Calculated properties

additional S atom in a-Ta4N5, strongest binding site in one cell, Ta neighbor distances 2.38/2.46/2.53/2.90 Å
functional: r2SCAN meta-GGA
remark: a most stable site has a host atom moved to another place, and a lower one may have been missed; a learned potential made the glass
Bader charge of S: -1.03 e
rough partial volume of S: 14.6 Å³
largest displacement of a host atom (one of N): 2.10 Å

additional S atom in a-Ti35Si22N43, strongest binding site in one cell, Ti neighbor distances 2.43/2.55/2.58/2.61 Å
functional: r2SCAN meta-GGA
remark: a learned potential made the glass
Bader charge of S: -1.18 e
rough partial volume of S: 2.3 Å³
largest displacement of a host atom (one of N): 1.16 Å

vanadium disilicide [P6222, #180], interstitial S diffusion, on the way S takes a site of Si and pushes that atom out, at the highest saddle for diffusion within the (001) plane, S next to 2 V and 6 Si
functional: r2SCAN meta-GGA
Bader charge of S: -1.71 e
Bader volume of S: 15.3 Å³

zinc-blende ZnS [F-43m], vacancy of S next to a vacancy of S, charge 0
functional: r2SCAN meta-GGA
Bader charge of S (mean over 2 atoms 4.8 Å from the defect's centre): -0.94 e
Bader charge of S (one atom 5.2 Å from the defect's centre): -0.93 e
Bader charge of S (one atom 6.0 Å from the defect's centre): -0.94 e

La2O3(0001) (hexagonal phase, clean surface), S atom (in C2H5S; bonded to C, and to 3 La of the surface) of reacted EtSH (split into C2H5S (on La) and H (on O)), adsorbed at a surface density of 0.83 × 10¹⁴ per cm²
functional: r²SCAN on r²SCAN+rVV10 geometries
remark: other products may be lower
Bader charge of S (ground state): -0.72 e

hydroxylated monoclinic ZrO2(-111) surface (4.5 bridging OH/nm²), S atom (bonded to 2 H, and to Zr of the surface; donating an H bond to O) of intact adsorbed H2S, adsorbed at a surface density of 0.75 × 10¹⁴ per cm²
functional: r²SCAN on r²SCAN+rVV10 geometries
remark: at best metastable, as a reacted form is lower
Bader charge of S (ground state): -0.11 e
Bader charge of S (with the core hole, counting its charge): -0.11 e
adsorbate's gain of Bader electrons with the core hole (which overstates the charge transfer): 0.20

AlN [P63mc], cleavage through a sheet of S on N sites in the (10-10) plane, wurtzite structure, 1.62 S per nm² or 1 per 4 primitive cells of the plane, neutral cell, cut between atomic planes 1.79 Å apart, with Al and N outermost on both sides, with S in the crystal before cleaving
functional: r2SCAN meta-GGA
Bader charge of S: -1.68 e
shortest S-Al distance: 2.206 Å
magnetic moment of S: 0.00 μB
expansion normal to the sheet: 0.12 Å